We ran rev-vdW-DF2//r²SCAN+rVV10 on the reaction O-ZrCl3* + H2O → O-ZrCl2(OH)* + HCl (co-reactant's ligand exchange; following O-H* + ZrCl4 → O-ZrCl3* + HCl; the grafted Zr is bonded to one O and one OH of the surface) on OH-terminated amorphous HfO<sub>2</sub> (6.7 OH nm⁻²) (cell area 1.19 nm²) (remark: not checked against measurements; one patch of a glass that a learned potential made) and found that its overall reaction energy ΔE (isolated reactants → isolated products) is 0.36 eV, its overall reaction energy at the most favourable site found (isolated reactants → isolated products) is -0.01 eV, its E(adsorbed products before desorption) − E(separated reactants) is -0.03 eV and its energy cost of releasing the product molecule from the surface into the gas phase is 0.40 eV.